Simulation summary

At the LDA (VWN) level, W3NbS7Se [No. 156] shows a density of states within about 0.4 eV of the Fermi level of 0.206 states/eV per atom.

At the DFT-PBE level, ordered Ga0.6Al0.4P0.2As0.8 [No. 160] (remark: without LO-TO splitting) shows a highest zone-center phonon of 420 cm-1.

At the HSE06@PBE level, N_{O} in low quartz (silica) (1/18 substitution) shows a theoretical widest gap near the Fermi level of 3.546 eV, a theoretical gap between filled and empty levels of 2.821 eV, a net spin moment of the cell of 1 μB and a largest spin moment on one atom of 0.284 μB. Experimentally, undoped SiO2 (quartz, P3121) has a band gap of 9.0 eV (approximate).

According to DFT-PBEsol, indium aluminum oxide (InAlO3) [No. 161] has a static dielectric constant of 13.4.